DFT results

LaAlO$_{3}$ in the amorphous state, one H2 molecule, at one cell's bottleneck, in a ring of 2 Al, 2 La and 4 O atoms, centred 1.13 Å from the nearest atom of the undisturbed glass, closest contact H to O 1.87 Å by rev-vdW-DF2 on r2SCAN+rVV10 geometries (remark: not checked against measurements; a learned potential made the glass; bonds of the glass change; for the intact gas, which may also react with the glass; a lower site may be missing) → migration barrier from the lowest-energy site to the highest saddle point on the most favorable path through the glass 1.16 eV
ZnSnO$_{3}$ in the amorphous state, one H2 molecule by r2SCAN+rVV10 (remark: not checked against measurements; a learned potential made the glass; for the intact gas, which may also react with the glass; in some cells one of the path's saddles is unconfirmed, so the barrier may be too low, or a lower path may be missing, or the gas reacts beyond the saddle, or the energy may include a settling of the glass, or a lower site may be missing) → activation energy for diffusion, from the most stable site to the top of the easiest path through the glass (median of 3 cells) 1.47 eV, ZPE-corrected diffusion barrier (highest point on the lowest-barrier path through the glass, relative to the most stable site, median of 3 cells) 1.48 eV
ZrO$_{2}$ in the amorphous state, one triplet O2 molecule, at one cell's bottleneck, centred 1.53 Å from the nearest atom of the undisturbed glass, closest contact O to Zr 2.12 Å by r2SCAN+rVV10 (remark: not checked against measurements; a learned potential made the glass; bonds of the glass change; the search can miss sites where the gas takes an electron or reacts; for the intact gas, which may also react with the glass; the gas reacts beyond the saddle; a lower path may be missing; the gas is partly an ion, which semilocal DFT favours; some of the gas's spin passes to the glass) → migration barrier from the lowest-energy site to the highest saddle point on the most favorable path through the glass 3.37 eV